According to r2SCAN+D3(BJ), TiSnS4 (space group P-6m2) (on the lattice of WSnS4) has a nearest-neighbor distance averaged over all atoms of 2.491 Å and an average distance from the Ti site to its 6 nearest neighbors of 2.446 Å.

At the GGA-PBE level, AlTaN2O (space group Fmmm) shows an atomic volume of 12 A^3/atom.

According to r²SCAN, an ultrathin sheet of Cd<sub>5</sub>SnO<sub>6</sub> (remark: doubtful) has an electron affinity χ of 3.3 eV.

According to DFT-LDA, PtGe (space group P213) has a crystallographic density D<sub>x</sub> of 14.15 g/cm3, a nearest-neighbor distance averaged over all atoms of 2.545 Å, an a of 5.009 Å and an average distance from the Pt site to its 13 nearest neighbors of 2.923 Å.